DFT results

Crystal & System & Method & Remark & IR intensity per cell from the dynamic dipole normal to the surface [km/mol] \\
\hline
amorphous Si3N4 with 4.3 F and 4.3 NH per nm² & band of the Si-F stretch of F bonded to Si (the higher in wavenumber of 2 such; one mode per cell), 1.2 nm² cell & r2SCAN+rVV10 & not checked against measurements; one small patch, and a learned potential made the glass & 110 \\
α-cristobalite SiO2(101) with 4.9 single silanols per nm² & band of the C-C stretch of CH3 bonded to C (mixed with the Si-O stretch of O bonded to C and Si; O-C stretch of CH2 bonded to C and O; one mode per cell) at the reacting site after the step O-H* + SiMe3(OEt) → O-SiMe2(OEt)* + CH4, 1.6 nm² cell & DFT (PBEsol) & not checked against measurements; the product may have lower forms & 50 \\
hydroxylated α-Al2O3(0001), with 15.3 bridging OH per nm² & band of the antisymmetric Al-O stretch of OH bonded to two Al (one mode per cell) at the reacting site after the step Ru(chd)(CO)3 → Ru(chd)(CO)2* + CO (chd = 1,3-cyclohexadiene), 1.4 nm² cell & r2SCAN+rVV10 & not checked against measurements; the product may have lower forms; less sure, as it couples to atoms that were held & 14 \\
H–Si(100)(2×1) with one Si–H bond per dimer atom & band of the skeletal bend at N bonded to two C and Mo (mixed with the skeletal bend at Mo bonded to three N and Si; Mo-N stretch of N bonded to two C and Mo; one mode per cell) at the reacting site after the step Si-H* + Mo(NtBu)2(NMe2)2 → Si-Mo(NtBu)2(NMe2)* + HNMe2, simulation cell of 1.2 nm² & r2SCAN+rVV10 & not checked against measurements; the product may have lower forms; less sure, as it couples to atoms that were held & 0.0 \\
Mo(110)-(2×1)-O with O in threefold hollows at half-monolayer coverage & band of the N-H stretch of NH bonded to two Mo and N (one mode per cell) at the reacting site after the step N2H4 → NHNH2* + H* (N2H4 dissociates at a bond to H), simulation cell of 1.1 nm² & r2SCAN+rVV10 & not checked against measurements; the product may have lower forms & 2.4 \\